A surface Si atom (bonded to 3 Si, and to Ga of the adsorbate; 0.2 Å below the adsorbate-free surface's top heavy atom) beside reacted GaMe3 (split into C2H6Ga (on Si) and CH3 (on Si)) on clean Si(100)-p(2×2) surface with asymmetric dimers (coverage 0.85 per nm²) was studied in r2SCAN on r2SCAN+rVV10 geometries (remark: other products may be lower), where its Bader effective charge of silicon in the ground state equals 0.05 e and its Si Bader charge (core-hole state, incl. hole charge) equals -1.27 e. Within DFT (r2SCAN), B on C's site next to interstitial O in 4H-SiC (P63mc) (4H polytype, charge +1, on the C site with 4 Si at 1.89 Å) is found to have a Bader atomic charge at a single Si site (distance to defect centre: 2.0 Å) of 2.81 e, a Bader atomic charge at a single Si site (distance to defect centre: 2.1 Å) of 2.82 e, a q<sub>Bader</sub>(Si) averaged over 2 atoms 2.3 Å from the defect center of 2.62 e, a q<sub>Bader</sub>(C) averaged over 5 atoms 3.0 Å from the defect center of -2.72 e, a q<sub>Bader</sub>(C) averaged over 2 atoms 3.1 Å from the defect center of -2.74 e and a Bader atomic charge at a single Si site (distance to defect centre: 3.3 Å) of 2.72 e. A surface Si atom (bonded to 4 O, and to N of the adsorbate; 1.5 Å below the adsorbate-free surface's top heavy atom) beside intact adsorbed NEt3 on SiO<sub>2</sub> (amorphous, dried, strained and exposed Si, free OH: 1.4/nm²) (coverage 0.69 per nm²) was studied in r2SCAN on r2SCAN+rVV10 geometries (remark: one small patch, and a learned potential made the glass; the surface is metastable, as it has a lower form), where its Bader effective charge of silicon in the ground state equals 3.19 e and its Si Bader charge (core-hole state, incl. hole charge) equals 3.21 e. Within r2SCAN on r2SCAN+rVV10 geometries, a surface Si atom (bonded to 3 N, and to C of the adsorbate; 0.3 Å below the adsorbate-free surface's top heavy atom) beside intact adsorbed CO on bare (0001)-oriented β-Si<sub>3</sub>N<sub>4</sub> surface (coverage 0.67 per nm²) (remark: the surface is metastable, as it has a lower form) is found to have a Bader effective charge of silicon in the ground state of 2.90 e and a Si Bader charge (core-hole state, incl. hole charge) of 2.54 e. A surface Si atom (bonded to 4 Ni and Si, and to Si of the adsorbate; 0.1 Å above the adsorbate-free surface's top heavy atom) beside intact adsorbed SiH2Cl2 on bare (010) surface of NiSi (space group Pnma, b < a and b < c) (coverage 0.89 per nm²) was studied in r2SCAN on r2SCAN+rVV10 geometries (remark: the thin slab distorts; the surface is metastable, as it has a lower form; at best metastable, as a reacted form is lower), where its Bader effective charge of silicon in the ground state equals 0.37 e and its Si Bader charge (core-hole state, incl. hole charge) equals -0.71 e.